Fe3S4 [P63/m]
functional: DFT-PBEsol
E_f: -0.4 eV atom⁻¹